Q: What does r2SCAN+rVV10 give for As$_2$CrCuS$_6$ (P-31c, #163)?
A: The interlayer sliding barrier is 2.31 meV Å⁻² and the sliding barrier ΔE$_{slide}$ (larger value if there are two inequivalent gaps) is 2.31 meV Å⁻².

Q: What does r2SCAN+D4 give for Sb1 Si1 Te3 (R-3, #148)?
A: The formation energy per atom is -0.1 eV per atom.

Q: What does RPBE give for the (001) surface of Nb3Cu2 (I4/mmm)?
A: The RPBE adsorption energy of O is -1.104 eV.

Q: What does DFT-r2SCAN give for As$_2$NaRe$_3$ (C2/m, #12)?
A: The formation energy per atom is -0.2 eV per atom.

Task: estimate the r2SCAN+rVV10 result for CuCrP2Se6 (C2) (remark: the magnetic order is undecided).
Answer: maximum local magnetic moment 2.92 μ_B, spontaneous magnetization 0.16 T and energy of the lowest non-ferromagnetic order relative to the ferromagnetic state 0.0 meV per magnetic atom

Q: What does DFT-r2SCAN give for CaB2C6 (Cccm)?
A: The formation energy per atom is -0.2 eV per atom.

Q: What does DFT-HSE06 give for Cu2ZrSe3 (C2/m)?
A: The calculated smallest direct band-gap energy E$_g$,dir is 1.42 eV, the calculated band gap with SOC is 1.14 eV, the theoretical density is 5.87 g/cm3 and the energy above the convex hull of competing phases is -29 meV atom⁻¹.

Q: What does r2SCAN+rVV10 give for monoclinic AlNbO$_4$?
A: The minimum splitting between the top two valence bands near the VBM is 0.10 eV, the lowest hole effective mass in any crystal direction is 3.07 m₀, the m$_h$* along the heaviest direction is 6.11 m₀, the magnitude of the exchange splitting of the valence band edge is 0.00 eV and the energy separation to the next band at the valence band maximum is 0.33 eV.

Q: What does DFT-r2SCAN give for Ba$_2$N$_2$Ni$_3$ (010) (Aea2, #41) (spin-unpolarized)?
A: The electron work function is 2.2 eV.

Q: What does DFT-r2SCAN give for AlAsGa$_2$Se$_3$ (010) (P1, #1)?
A: The surface formation energy is 0.5 J/m^2.

Task: estimate the RPBE result for Hf$_5$Ru$_3$ (110) (P4/mmm, #123) (slab: large).
Answer: adsorption energy of CO calculated with the RPBE functional -2.339 eV

Q: What does DFT-r2SCAN give for CuLiPd$_2$ (P4/mmm, #123)?
A: The atomic volume is 13 A^3/atom.

Task: estimate the r2SCAN+U+rVV10 result for O$_3$V$_2$ (100) (C2/c, #15).
Answer: valence band maximum below the vacuum level 4.3 eV

Q: What does DFT-r2SCAN give for cotunnite-type CaF$_2$?
A: The single-particle level of the hole polaron measured from the VBM is 4.71 eV and the self-trapping energy of the hole polaron is 1.856 eV.

Q: What does DFT-r2SCAN give for CSe$_2$Ti$_6$ (C2/m, #12)?
A: The calculated energy gap is 0.0 eV.

Task: estimate the DFT-HSE06 result for F$_6$PbRb$_3$ (P2$_1$/c, #14) (remark: the magnetic order is undecided).
Answer: maximum local magnetic moment 0.19 μ_B, spontaneous magnetization 0.00 T and energy of the lowest non-ferromagnetic order relative to the ferromagnetic state 0.0 meV per magnetic atom